Computed values

At the r2SCAN+rVV10 level, one Ni adatom at the triangular-microfaceted B step of the Pd(111) surface (remark: the slab's magnetism may be an artefact) shows an adatom energy at the step bottom relative to the terrace of -0.802 eV. At the DFT-HSE06 level, a complex of Li on the Zn site and S on the O site in ZnO (most stable geometry for each charge state) (remark: not checked against measurements) shows a V_rel (q = +1, EF = VBM) of 11.5 Å^3, a relaxation volume (charge state +1, electron reservoir at the CBM) of 14.1 Å^3, a dE_f/dε_∥ ((001) biaxial strain, tension positive, charge state +1, EF = E_VBM) of -143 meV/%, a lowest slope of formation energy vs. tensile strain among defect orientations, uniaxial stress along [100], charge +1, Fermi level at the valence band maximum of -48 meV/% and a maximum strain derivative of the defect formation energy over orientations, uniaxial tension along [100], charge state +1, Fermi level at the VBM of -36 meV/%. According to DFT-HSE06, a complex of Au at a substitutional site and In at a substitutional site in Si (charge +1, spin 1/2, about Cs symmetry, nucleus: Si with 4 Si at 2.35 to 2.36 Å, 3.76 Å from the atom with the most spin) (remark: the isotropic part lacks core polarization) has a ²⁹Si isotropic hyperfine coupling constant of -9.74 MHz and an anisotropic HF interaction constant b for ²⁹Si (defined by A∥ = a + 2b) of -3.29 MHz. At the harmonic transition-state theory on r2SCAN+rVV10//rev-vdW-DF2 level, the reaction Ni(CH3CH(CH3)NC(CH3)NC(CH3)CH3)(iPr-amd)* → Ni(iPr-amd)* + CH3CH(CH3)NC(CH3)NC(CH3)CH3* on Al-terminated NiAl(100) (iPr-amd: N,N'-diisopropylacetamidinate) (remark: the same calculation in rev-vdW-DF2 missed its lab check on barriers; only an estimate, as no saddle converged) shows a log10 of the rate constant of the forward reaction in s⁻¹ at 200 °C of 5.1, a log10 of the rate constant of the forward reaction in s⁻¹ at 300 °C of 6.4, a log10 of the rate constant of the forward reaction in s⁻¹ at 400 °C of 7.4 and a log10 kb (s⁻¹ per site, unit coverages) at 300 °C of -6.3. At the DFT-r2SCAN level, amorphous indium hafnium oxide (In:Hf = 5:1 in atomic ratio) with interstitial hydrogen (realization no. 6 of the 155-atom cell, electron chemical potential at the CBM, atomic reference ½H₂) (remark: a learned potential made the glass; not checked against measurements; the trap may ionise in a larger cell; includes a lasting rearrangement of the glass) shows a ΔEf of OH adjacent to two trapped electrons at its lowest-energy site (q = -1) of 0.47 eV. According to RPBE//r2SCAN+rVV10, the reaction O-H* + SnCl4 → O-SnCl3* + HCl (first ligand exchange) on OH-covered a-InGaZnO₄ with 6.9 OH sites per nm² (computational cell spanning 1.16 nm^2) (remark: r2SCAN+rVV10 missed its lab check on barriers; a higher saddle may lie on the way; no saddle was found; one patch of a glass that a learned potential made; other bonds change too) has a forward barrier from the adsorbed state of 0.62 eV. According to DFT-r2SCAN, an In atom (with a share of the trapped electrons; neighbours O at 2.17, 2.17, 2.21 and 2.22 Å; nearest metal In at 2.96 Å; 1.8 Å from the defect) at an O vacancy holding one H (charge -1; as H on metal; the missing O was bonded to 3 In; nearest metals In at 1.8 Å, In at 2.2 Å, In at 2.2 Å, In at 2.9 Å and In at 3.6 Å) in amorphous mixed oxide of indium, gallium and zinc in the atomic proportions 10:1:1 (remark: a learned potential made the glass; it may ionize in a larger cell; metals trap two of the electrons, and in HSE06 such forms are almost never as stable as charge +1) has a s-electron gain inside the atomic sphere vs. the same atom with no defect of 0.09. At the DFT-HSE06 level, a complex of Sc on the Al site and Sc on the Al site in AlN (most stable geometry for each charge state) (remark: its two charges lie on unlike sites or axes; not checked against measurements) shows a (0/−1) level relative to the valence band maximum of 5.21 eV, a pressure coefficient of ε(0/-1) − EV of 16 meV/GPa and a pressure coefficient of the (0/-1) transition level relative to the conduction band, as depth below the CBM of 27 meV/GPa.